Calculated properties

Crystal  System  Theory  Remark  Result
SiH3Cl(ads) on freestanding ML-MoS2  molecular adsorption, coverage 0.72 nm⁻²  HSE06-D3//r²SCAN+rVV10  not checked against measurements  adsorption energy (negative if bound) -0.43 eV
gaseous AlF(OCH3)2  -  rev-vdW-DF2//r²SCAN+rVV10  only r2SCAN+rVV10 has a lab check's verdict  ΔE_dim per dimer, negative when the dimer is bound -2.76 eV
amorphous Ta2O5 with 4.7 OH per 100 Å² of surface  bis(ethylcyclopentadienyl)ruthenium adsorbed on a full inhibitor layer of butylphosphonic acid (bound by BuPO3H2 + OH* → PC4H10O3* + H2O; 4.7 per nm²), less one molecule per cell,, lateral cell area: 1.27 nm²  r²SCAN+rVV10  one patch of a glass that a learned potential made; the reference layer relaxed to a lower form; the slab has a lower form  shortest H···H distance between the molecule and an inhibitor 2.00 Å; h(Ru) of the precursor above the uppermost heavy atom of the unperturbed layer 1.0 Å; total Bader charge of the adsorbed molecule 0.01 e
dissociation of MoF4* into MoF3* and F* on Si-terminated hexagonal MoSi2(10-11)  -  r²SCAN+rVV10//rev-vdW-DF2  this method puts whole depositions too far uphill; the surface itself rearranges; a bond is so stretched that an adsorbate may be little more than its pieces  reaction energy relative to isolated adsorbed species, without coadsorbate interactions -1.18 eV